Computed values

When an yttrium atom occupying an aluminum lattice site in aluminum nitride (AlN) (charge +1, spin 1/2, about Cs symmetry, nucleus: N with 3 Al at 1.91 to 1.96 Å and 1 Y at 2.21 Å, with the most spin) is calculated with DD-PBE0 on HSE06 geometries, the isotropic part of the nitrogen-14 hyperfine tensor is 24.3 MHz, the ¹⁴N anisotropic hyperfine constant b (A∥ = a + 2b) is 32.4 MHz, the ¹⁴N NQCC is 4.64 MHz and the Voronoi atomic spin population ρ is 0.675 electrons.